First-principles data

SnPb2CGe2 (I-4m2), (100) surface, 8.3 Å film by PBE (remark: doubtful: it includes the strain energy of another functional's geometry) → specific surface energy 0.49 J m-2
IrTe2 (Pa-3), (001) surface, 13.1 Å film by PET-OMat-S (machine-learned potential) → specific surface energy 0.35 J m-2
AlBN2 (P3m1), (11-20) surface, 7.1 Å film by SevenNet-0 (machine-learned potential) → specific surface energy 1.00 J m-2
ZrTiSi2 (Pmn21), (100) surface, 7.5 Å film by PBE → specific surface energy 1.82 J m-2
HfSnO4 (P2/c), (001) surface, 5.3 Å film by PBE+rVV10L (remark: doubtful: it includes the strain energy of another functional's geometry) → specific surface energy 1.37 J m-2
MoGeSi (Fdd2), (010) surface, 8.8 Å film by r2SCAN → specific surface energy 1.52 J m-2
(100)-oriented GaNi2As surface (Pmn2_1), 5.2 Å film by PBE → specific surface energy 1.24 J m-2
(111)-oriented L12 FePt3 surface (Pm-3m), 8.9 Å film by MEAM (force field) (remark: not the ground state) → specific surface energy 2.10 J m-2